Simulation summary

Formula, Space group, Method, net magnetization [Bohr magnetons per atom]
monoclinic InSbSiSe5, "Pc, #7", r2SCAN+rVV10, 0.00
hexagonal TiWS4, "P6_3/mmc, #194", r2SCAN, 0.00